Simulation summary

At the r2SCAN level, beta-eucryptite (LiAlSiO$_{4}$) (No. 181) shows an electronic dielectric constant of 2.30.
According to r2SCAN, hexagonal Tl$_{3}$AsO$_{4}$ (No. 173) has an electronic dielectric constant of 4.76.